DFT results

* Ti₅C₄O (Immm, No. 71), (001) slab, 7.6 Å thick layer: HSE06 density of states within about 0.2 eV of the Fermi level 0.161 states/eV per atom
* Y3ScAg2 (P4/mmm), (110) surface, 7.5 Å film: r²SCAN density of states within about 0.2 eV of the Fermi level 1.206 states/eV per atom
* Nb5Te4 (I4/m), Cd substituting for Nb (12-fold site), 1 in 15: rMS-RPBEl (remark: doubtful: it includes the strain energy of another functional's geometry) substitution energy 2.03 eV
* MgNi (P6₃/mmc, No. 194), (101̄0) slab, 8.6 Å thick layer: r2SCAN+rVV10 (remark: doubtful: it includes the strain energy of another functional's geometry) surface energy 1.71 J/m2
* Mg₃VO₄ (Pm3̄m, No. 221), neutral vanadium-site vacancy, 32-atom host supercell, chemical potentials taken from the elemental phases: SCAN (remark: doubtful: it includes the strain energy of another functional's geometry) formation energy 0.69 eV
* CaPtAl (P6̄2m, No. 189), (101̄0) slab, 17.8 Å thick layer: r²SCAN work function 2.70 eV
* In₃S₄ (Fd3̄m, No. 227), Ni incorporated on the In sublattice (4-fold site), x_Ni = 16.7%: PBEsol density of states within about 0.4 eV of the Fermi level 0.271 states/eV per atom, spin polarisation near the Fermi level -61.95 %, net spin moment of the cell 1.016 μB, largest spin moment on one atom 0.740 μB
* Li2CdSiO4 (Pmn21), B substituting for Si, 1 in 4: mBJ net spin moment of the cell 1 μB, largest spin moment on one atom 0.638 μB
* BaSrCuSi2O7 (P21): PBEsol+SOC magnetic moment 0.08 μB/atom
* HfTaNbWC₄ (Cm, No. 8): r²SCAN density 12.66 g/cm³, mean distance to the nearest neighbour 2.210 Å, lattice constant a 10.50 Å, lattice constant b 3.165 Å, lattice constant c 5.486 Å, β of the conventional cell 100.1 °
* Ga₇N₃As₄ (R3, No. 146): r²SCAN volume 17.0 Å³/atom
* HfTiCu3 (P4/nmm), (100) surface, 6.3 Å film: r²SCAN mean distance to the nearest neighbour 2.552 Å, distance between the film's outermost nuclei 4.855 Å, shortest distance between two atoms 2.502 Å
* Ta3Mo2Fe (P4/mmm): PET-OMat-S (machine-learned potential) shear modulus (Hill average) 69.84 GPa, Young's modulus (Hill average) 189.1 GPa, elastic constant C11 337.1 GPa, elastic constant C12 156.6 GPa, elastic constant C13 146.5 GPa, elastic constant C33 368.7 GPa
* potassium dichloroiodate(I) (C2/c, No. 15), (001) slab, 8.7 Å thick layer: PBEsol ionization potential 6.43 eV
* zirconium molybdate (P3̄m1, No. 164): HSE06+BSE binding energy of the lowest direct exciton 1.263 eV, energy of the lowest bright exciton 3.687 eV, refractive index at 589 nm with excitons 2.099
* MnFe₇ (Cmmm, No. 65): PBEsol density of states within about 0.2 eV of the Fermi level 1.015 states/eV per atom, spin polarisation near the Fermi level 45.97 %, shear modulus (Hill average) 106.4 GPa, Young's modulus (Hill average) 276.1 GPa, largest spin moment on one atom 2.189 μB, Poisson's ratio (Hill average) 0.297
* Ba₂Pt₃Zn₆ (P31m, No. 157), neutral Zn-site vacancy (8-fold site), 33-atom host supercell, chemical potentials taken from the elemental phases: HSE06 (remark: doubtful: it includes the strain energy of another functional's geometry) formation energy 0.66 eV
* LiBaP (P6̄m2, No. 187): HSE06 computed widest gap near the Fermi level 1.391 eV, computed gap between filled and empty levels 1.391 eV
* Ga2Al4N3As3 (P3m1), Te substituting for As (next to 1 Al and 3 Ga), 1 in 9: r²SCAN lattice constant a 3.586 Å, lattice constant c 17.89 Å, mean distance from the doped site to its 4 nearest neighbours 2.597 Å, change in volume per atom 2.469 %
* ordered Hf₀.₇₅Zr₀.₂₅Se₀.₂₅Te₁.₇₅, two-dimensional (2D) nanosheet: BEEF-vdW work function 4.98 eV
* Ga3Al2PAs4 (P1), neutral As vacancy (site 1 of 4), 30-atom cell, from the pure elements: r2SCAN+rVV10 (remark: doubtful: it includes the strain energy of another functional's geometry) formation energy 4.30 eV
* wurtzite zinc telluride (P6₃mc, No. 186), Sc incorporated on the Zn sublattice, site fraction 1/18: PBEsol substitution energy -0.15 eV
* RaCuB₂O₅ (C2, No. 5), Al incorporated on the Cu sublattice, x_Al = 12.5%: HSE06 net spin moment of the cell 6 μB, largest spin moment on one atom 0.756 μB
* Ag₈Ge, thin film exposing the (100) face, film thickness ~9 Å: HSE06 work function 4.17 eV